[TASK on r2SCAN geometries] AlSb:Mg (F-43m, [Mg] = 1.1×10²¹ cm⁻³, 6.25% of the Al sublattice), ordered neutral dopants, r2SCAN+rVV10 lattice parameters of the pristine host, spin-orbit coupling neglected (remark: not checked against measurements): doping-induced valence band edge shift (aligned at the host cores) = 0.104 eV, spectral weight P_Km(k) of the valence band edge state = 96 %, fraction of the valence band edge state on magnesium = 0.6 %, ΔE_C on doping (host-core aligned) = 0.088 eV, fraction of spectral weight preserved at the conduction band edge = 97 %, proportion of the CBM wavefunction residing on Mg = 0.5 %
[r2SCAN+rVV10 on rescaled rev-vdW-DF2 geometries] W in place of one Al atom in the top plane of the Al-terminated NiAl(100) surface (remark: the same calculation in rev-vdW-DF2 missed its lab check on pure metals; the clean slab may be magnetic): substitutional energy of W at the Al site (μ_W and μ_Al from the pure solids) = 2.88 eV
[r2SCAN+rVV10] tetragonal (P42/nmc) ZrO₂:Sc,Cl with Sc at a cation-site fraction of 6.25% and Cl at an anion-site fraction of 3.12%, relaxed lattice parameters and positions (zero stress), one Zr₃₀Sc₂O₆₂Cl₂ SQS, no configurational averaging (remark: the tetragonal cell is distorted, and is tetragonal only on average): volume per cation site = 34.52 Å³
[HSE06 ΔSCF on r2SCAN geometries] amorphous Ga-Zn oxide (Ga:Zn = 1:1), Ga atom (with a share of the trapped electrons; neighbours O at 1.86, 1.91 and 1.91 Å; nearest metal Zn at 2.57 Å; 1.55 Å from the defect) at an O vacancy (charge 0; the missing O was bonded to 1 Ga and 2 Zn; nearest metals Ga at 1.5 Å, Zn at 1.6 Å, Zn at 1.7 Å, Zn at 3.5 Å and Zn at 3.6 Å) (remark: not checked against measurements; a learned potential made the glass): core-electron binding energy shift ΔCEBE of Ga 2p from the Ga mean in the defect-free film = -0.16 eV
[r2SCAN+rVV10] hydroxylated (-111) surface of monoclinic HfO₂ with 2.3 terminal OH/nm² and 2.3 bridging OH/nm², band of the bend of OH bonded to two Hf (the highest in wavenumber of 4 such; 2 modes per cell) at the reacting site after the step (O)2HfCl2* + H2O → (O)2HfCl(OH)* + HCl (earlier: HfCl4 binds at O-H and loses Cl as HCl, then the grafted group loses Cl as HCl to another O-H), cell area 1.3 nm² (remark: not checked against measurements; the product may have lower forms): integrated IR absorption intensity per cell, polarised along the surface normal = 1.8 km/mol
[r2SCAN + T-matrix] ZnO, B atom occupying a Zn lattice site, net charge +1 e (remark: not checked against measurements; the defect's scattering is probably a little low; a charged defect's resonance can depend on the cell's size): minimum resonant phonon-scattering frequency, sharp or broad, from the phase shifts δ(ω) = 4.7 THz
[HSE06//r2SCAN+rVV10] H-capped Ge(100)-(2×1) dimer surface, one H per dimer atom, after Br substitution of 6.3 H per square nanometre, 1.28 nm² surface cell (remark: r2SCAN+rVV10 missed its lab check on level shifts): change in vacuum level on surface modification, aligned to the potential in the slab interior = 1.31 eV
[PBEsol] one Au adatom at the A step of Hf(0001), the step with a square microfacet (remark: the same calculation in r2SCAN+rVV10 missed its lab check on barriers): upper-terrace diffusion barrier (hopping) = 0.253 eV, E_d for hopping along the lower side of the step edge = 0.471 eV, activation energy for hopping down over the step edge, starting at the upper edge = 0.542 eV, step-edge (Ehrlich–Schwoebel) barrier for interlayer hopping, descent saddle minus terrace saddle = 0.491 eV, E_a for step descent by exchange (initial state at the upper step edge) = 0.785 eV, Ehrlich–Schwöbel barrier via atomic exchange (saddle-point energy at the step minus that on the terrace) = 0.734 eV
[r2SCAN on r2SCAN+rVV10 geometries] hydroxylated rutile SnO₂(110) with surface densities of 4.7 terminal and 4.7 bridging OH per nm², surface O atom (bonded to H and Sn, and to Zn of the adsorbate; donating an H bond to O; 0.1 Å above the adsorbate-free surface's top heavy atom) beside the adsorbed product of the step O-ZnEt* + H2O → O-Zn(OH)* + C2H6 (earlier: ZnEt2 binds at O-H and loses Et as C2H6), adsorbate coverage of 0.78 per nm² (remark: the product may have lower forms): O Bader charge (ground state) = -1.27 e, Bader charge on O in the core-hole state, including the charge of the hole = -0.80 e
[r2SCAN+rVV10] α-cristobalite SiO2(101) with 4.9 single silanols per nm², reaction O-H* + SiCl4 + pyridine → O-SiCl3* + pyridine·HCl (first ligand exchange), 1.63 nm² cell: slab HOMO energy vs. vacuum before reaction = -8.31 eV, energy of the slab's lowest unoccupied state relative to the vacuum level before reaction = -1.59 eV, post-reaction HOMO level of the slab relative to E_vac (any gaseous by-product removed) = -8.10 eV, lowest unoccupied orbital energy of the slab on the vacuum scale after the step, once any gaseous product has left = -1.59 eV
[HSE06] 4H-SiC (space group P63mc), P on C's site next to Sc on Si's site, 4H polytype, charge +1, spin 1/2, on the quasi-cubic site of C and the quasi-cubic site of Si, about Cs symmetry, nucleus: Si with 4 C at 1.86 to 1.88 Å, 1.86 Å from the atom with the most spin, mean of 2 alike: net unpaired spin inside the atomic Voronoi polyhedron = 0.000 electrons, site-projected net spin of s character (PAW sphere) = -0.003 electrons, local p-channel spin population (PAW-sphere projection) = -0.007 electrons, d contribution to the site's PAW-sphere spin magnetisation = 0.009 electrons
[PBEsol] Zr diffusion along the Σ13 (320)[001] symmetric tilt grain boundary in fcc Cu (remark: the same calculation in r2SCAN missed its lab check): Zr_Cu–V_Cu pair migration barrier along [001] = 1.53 eV, Zr_Cu–V_Cu pair migration barrier along [2-30] = 2.23 eV, E_m^[001] (Zr interstitial/interstitialcy) = 1.88 eV
[RPBE] Cr at the (21-31) TB in hcp Ru, one impurity atom per 0.93 nm² (remark: only its sign in r2SCAN was checked against measurements): ΔW_sep per solute atom (Rice-Wang), as-cleaved solute site, negative for embrittlement = 0.23 eV
[RPBE on rescaled r2SCAN geometries] OsAl (space group Pm-3m), free-standing 1.91 nm thick (110) film, 9 atomic layers, 300 K, current along [1-10] (remark: not checked against measurements): Sharvin conductance per unit width = 22.9 G₀/nm, specific ballistic conductance G_b/A = 0.919 ×10¹⁵ S/m², (G_bal/A)/(G_bal/A)_bulk = 0.690, conductivity relative to bulk at the same constant relaxation time = 0.513
[r2SCAN on r2SCAN+rVV10 geometries] a-Sc₂O₃, one triplet O2 molecule, energetically preferred site in one glass model, centered 2.02 Å from the nearest atom of the unperturbed network, closest approach O–O at 2.40 Å (remark: not checked against measurements; a learned potential made the glass; bonds of the glass change; the search can miss sites where the gas takes an electron or reacts): energy of solution from the gas phase (negative if energetically favourable) = 0.97 eV
[r2SCAN+rVV10] 2H-MoSe2 (space group P63/mmc), interstitial Ti (remark: the spin is unsure; a lower state may be missing): number of unpaired electrons in the +2 charge state = 2, number of unpaired electrons in the +1 charge state = 3, m_loc(Ti), q = +2, PAW-sphere projection = 1.46 μB, m_loc(Ti), q = +1, PAW-sphere projection = 1.71 μB
[optB88-vdW//rev-vdW-DF2] TiCl4 adsorbed on Al-terminated γ-TiAl(110) precovered with 6.6 C2H5 per nm², surface cell area 1.37 nm² (remark: the same calculation in rev-vdW-DF2 missed its lab check on clean surfaces; the surface itself rearranges; the program warned about an electronic state; an adsorbed state may be short-lived; may include a further rebuilding of the surface; it binds differently on the clean surface): E_ads − E_ads(clean surface), positive if weaker = 1.75 eV
[rev-vdW-DF2] bare β-Ga2O3(010), ordered monolayer of the alcohol C12H26O (R-OH → RO* + H*, R = dodecyl, H* on a surface anion), 1.46 molecules per nm², 1 per cell (remark: not checked against measurements; the uncoated surface has a lower, rebuilt form; includes a rearrangement of the surface): monolayer formation energy per molecule from the uncoated substrate and the vapor (negative values favorable) = -3.36 eV, area-normalized reaction energy with respect to the uncoated substrate and the vapor (negative values favorable) = -4.9 eV/nm²
[HSE06] O vacancy decorated with 2 H atoms near the amorphous La₂O₃/amorphous SiO₂ interface, depth in a-SiO₂ = 6.0 Å, relative to interface 1 (remark: one site in one model; the passivant doesn't stay bonded at the defect; includes a wider rearrangement of the stack; an unsure charge correction; not checked against measurements): E_b (positive = bound) vs. 2 isolated interstitial H atoms 3.5 Å into a-SiO₂, E_F at the VBM of a-La₂O₃ = -1.56 eV
[HSE06] wurtzite AlN (space group P63mc), Zr on Al's site next to interstitial H, charge +1, spin 1/2, about Cs symmetry, nucleus: Al with 4 N at 1.88 to 1.90 Å, 3.63 Å from the atom with the most spin (remark: this charge is never the stable one; the isotropic part lacks core polarization): isotropic ²⁷Al HFCC = 8.23 MHz, axial part b of the aluminum-27 hyperfine interaction (A∥ = A_iso + 2b) = 0.83 MHz
[HSE06 + one-dimensional multiphonon theory] GaN, vacancy-In pair (V_Ga–In_Ga), net magnetization 2 μB (q = -1), 1 μB (q = -2), metastable geometry for q = -2 (remark: the carrier changes its orbital on the way; from an extrapolated curve; other routes probably dominate; such values missed their lab check badly, and real capture can be far faster): σ_p (direct multiphonon, 150 K, q = -2) = 6.7e-22 cm², σ_p (direct multiphonon, 450 K, q = -2) = 7.6e-21 cm², hole trapping coefficient at 300 K via direct multiphonon emission, trap charge state -2 prior to capture = 1.6e-14 cm³/s, activation energy of the hole capture cross section near 300 K for charge state -2 = 0.07 eV
[r2SCAN] GaAs (space group F-43m, #216), interstitial oxygen at the 30° Shockley partial with an arsenic core, Burgers vector 1/6⟨112⟩, line along ⟨110⟩, glide plane (111), core structure: glide set, with its core atoms paired along the line, one defect per 16.0 Å of line (remark: not checked against measurements): core-site defect level (0/-2) above bulk E_v = 0.51 eV
[binary-encounter-Bethe (BEB) theory on G0W0 levels//ωB97X-D3(BJ)] gaseous Al(OEt)2, name: diethoxoaluminium (remark: not checked against measurements): E(σ_max) for electron-impact ionization = 76 eV
[ωB97X-D3(BJ)] bimolecular gas-phase abstraction step GeH₃ + IrF₆ → GeH₃F + IrF₅ (remark: a ground state's spin is unsure): first product's Hirshfeld charge on iridium = 0.84 e
[r2SCAN+rVV10] Ruddlesden-Popper phase Sr₄Ti₃O₁₀, (001) film clamped to the lattice of LaNiO3, space group Cmce (remark: not checked against measurements; the Ruddlesden-Popper cell can't hold tilts that may lower it): CN_eff(Ti) = 5.9, maximum titanium offset with respect to its site in the ideal structure = 0.04 Å, maximum oxygen offset with respect to its site in the ideal structure = 0.26 Å
[r2SCAN+rVV10] short-circuited CoAl/PbZr₀.₅Ti₀.₅O₃/CoAl (001) heterostructure with Co-terminated CoAl and with PbZr₀.₅Ti₀.₅O₃ in the tetragonal P4mm phase, 16 cation planes thick, ending in (Zr,Ti)O2 below and PbO above, ordered alloy, CsCl-type CoAl strained to fit the film, abrupt single-domain model, polarized toward the top interface, planes counted from the interface that the polarization points away from (remark: not checked against measurements): LDOS at E_F (cation plane 1) = 0.063 per eV per cation, LDOS at E_F (cation plane 2) = 0.0080 per eV per cation, LDOS at E_F (cation plane 3) = 0.0027 per eV per cation, LDOS at E_F (cation plane 4) = 0.00019 per eV per cation, LDOS at E_F (cation plane 5) = 7.1e-05 per eV per cation, LDOS at E_F (cation plane 6) = 5.6e-06 per eV per cation
[transition-state theory on r2SCAN+rVV10] amorphous Al2SiO5, reaction Si-O + H2 → Si-H + H-O of one molecule with one Si-O bond, at one 1.61 Å bond picked for a low product, with the attacked Si bonded to 4 O, and the leaving O to 1 Si and 1 Al at an angle of 113° to the bond (remark: not checked against measurements; a learned potential made the glass; other bonds change too; the search is unsure in glasses with a metal; the highest of 2 saddles; no tunnelling or back reaction): log10 of the reaction rate constant k in s⁻¹ at 400 °C, starting from the molecular precursor state beside the bond = -1.6, log10 of the reaction rate per bond in s⁻¹ at 400 °C, in equilibrium with the gas at 1 bar = -6.0, log10 of the reaction rate constant k in s⁻¹ at 900 °C, starting from the molecular precursor state beside the bond = 4.0, log10 of the reaction rate per bond in s⁻¹ at 900 °C, in equilibrium with the gas at 1 bar = -0.6
[detailed balance with unit sticking on rev-vdW-DF2] CF₂O_ads on rhodium (100) (remark: this method missed its lab check on binding energies; some starts fell apart, so it may be short-lived): log10(k_des/s⁻¹) at 200 °C = 9.5, log10(k_des/s⁻¹) at 300 °C = 10.8, log10(k_des/s⁻¹) at 400 °C = 11.7
[ωB97M-V/SMD//B3LYP-D4] GeH₂(GeH₃)-GeH₃ + HO₂⁻ reaction (aqueous Ge-Ge oxidation, cluster model of Ge), oxidation by a one-step mechanism, 1 mol dm⁻³ etchant, 4 explicit water molecules added (remark: this method missed its lab check): ΔE_el(separated reactants → reactant complex) = -28.0 kJ/mol, electronic energy change from the isolated reactants to the product complex = -373.2 kJ/mol
[PBEsol ΔSCF on r2SCAN+rVV10 geometries] hydroxylated m-ZrO₂(-111) at a bridging OH coverage of 4.5 nm⁻², Al atom (in CH3AlCl; bonded to C and Cl, and to 2 O of the surface) of the adsorbed product of the step O-H* + AlMe2Cl → O-AlMeCl* + CH4, adsorbate coverage of 0.75 per nm² (remark: its lab check passed, but had no case like this; its calibration, in a metal, may not carry over; the product may have lower forms): Al 2p3/2 core-level binding energy (CLBE, from the surface's pre-adsorption vacuum level, aligned to one measured peak) = 77.91 eV
[CCSD(T)//ωB97X-D3(BJ)] gas-phase dissociative electron attachment e⁻ + InMe(OSiMe3) → InMe + OSiMe3⁻ (remark: not checked against measurements): E_th (thermochemical, 0 K) = -0.31 eV
[r2SCAN on HSE06 geometries] MgO, Ti-Sc pair (Ti_Mg–Sc_Mg), charge 0, spin 3/2, about C2v symmetry, nucleus: O with 5 Mg at 2.09 to 2.14 Å and 1 Sc at 2.13 Å, 3.55 Å from the atom with the most spin, mean of 2 alike: eQV_zz/h at the ¹⁷O nucleus = 0.54 MHz, net unpaired spin inside the atomic Voronoi polyhedron = 0.018 electrons